Computed values

- ordered W0.5Mo0.5N(11-20) surface in P3m1, thickness t = 8.7 Å: LDA work function 4.3 eV
- ScInN2 in Pmmn: GGA-PBE transverse speed of sound in a polycrystal 4.056 km/s, elastic Debye temperature 581.1 K